{"formula": "an O vacancy near the interface of Al2O3 on Al0.25Ga0.75N(0001)", "case": "3.1 Å into the amorphous Al2O3 from interface 1, the Ga face, (0001), of Al0.25Ga0.75N against Al2O3, at a site bonded to 3 Al", "xc": "DFT-r2SCAN", "remark": "one site in one model; not converged with the cell's size; a lower structure may be missing; the same calculation in HSE06 missed its lab check", "transition level above valence band of Al0.25Ga0.75N (+2/0) [eV]": 2.47}